DFT results

[collision theory for hard spheres 5 Å across] gas-phase reaction HN(CH3)2 + Si(O)(OSiH3)3 → CH3NHCH2 + Si(OH)(OSiH3)3, second reactant: a molecular model of a non-bridging oxygen, which is an Si-O radical; surface modeled: silica (remark: not checked against measurements; no saddle was found, and the real rate may be far lower): log10 of an upper limit on the rate constant (cm³ molecule⁻¹ s⁻¹) at 100 °C in the high-pressure limit = -9.4, log10 of an upper limit on the rate constant (cm³ molecule⁻¹ s⁻¹) at 200 °C in the high-pressure limit = -9.4, log10 of an upper limit on the rate constant (cm³ molecule⁻¹ s⁻¹) at 300 °C in the high-pressure limit = -9.3, log10 of an upper limit on the rate constant (cm³ molecule⁻¹ s⁻¹) at 400 °C in the high-pressure limit = -9.3
[collision-limit rate theory on PBE0-D3(BJ)//ωB97X-D3(BJ)] gas-phase ligand exchange between AlCl₃ and BH₃ to form AlHCl₂ and BH₂Cl (remark: not checked against measurements; no saddle was found, and the real rate may be far lower): log10 of an upper limit on the rate constant (cm³ molecule⁻¹ s⁻¹) at 100 °C in the high-pressure limit = -14.1, log10 of an upper limit on the rate constant (cm³ molecule⁻¹ s⁻¹) at 200 °C in the high-pressure limit = -12.9, log10 of an upper limit on the rate constant (cm³ molecule⁻¹ s⁻¹) at 300 °C in the high-pressure limit = -12.0, log10 of an upper limit on the rate constant (cm³ molecule⁻¹ s⁻¹) at 400 °C in the high-pressure limit = -11.4
[collision theory for hard spheres 5 Å across] gas-phase ligand exchange Ti(CH3)2Cp2 + AlH3 → TiH(CH3)Cp2 + AlH2(CH3) (remark: not checked against measurements; no saddle was found, and the real rate may be far lower): log10 of an upper limit on the rate constant (cm³ molecule⁻¹ s⁻¹) at 100 °C in the high-pressure limit = -9.4, log10 of an upper limit on the rate constant (cm³ molecule⁻¹ s⁻¹) at 200 °C in the high-pressure limit = -9.3, log10 of an upper limit on the rate constant (cm³ molecule⁻¹ s⁻¹) at 300 °C in the high-pressure limit = -9.3, log10 of an upper limit on the rate constant (cm³ molecule⁻¹ s⁻¹) at 400 °C in the high-pressure limit = -9.2
[collision theory for hard spheres 5 Å across] gas-phase insertion reaction of SiCl₂ with TaI₅ giving Ta(SiCl₂I)I₄ (remark: not checked against measurements; no saddle was found, and the real rate may be far lower; may be far slower at low pressure): log10 of an upper limit on the rate constant (cm³ molecule⁻¹ s⁻¹) at 100 °C in the high-pressure limit = -9.6, log10 of an upper limit on the rate constant (cm³ molecule⁻¹ s⁻¹) at 200 °C in the high-pressure limit = -9.6, log10 of an upper limit on the rate constant (cm³ molecule⁻¹ s⁻¹) at 300 °C in the high-pressure limit = -9.5, log10 of an upper limit on the rate constant (cm³ molecule⁻¹ s⁻¹) at 400 °C in the high-pressure limit = -9.5